DFT results

formula; space group; method; first-neighbor distance r(Sc–Si) [angstrom]; first-neighbor distance r(Sc–S) [angstrom]
tetragonal Sc₄SiS₃; I4/mmm, #139; r²SCAN; 2.61; 2.64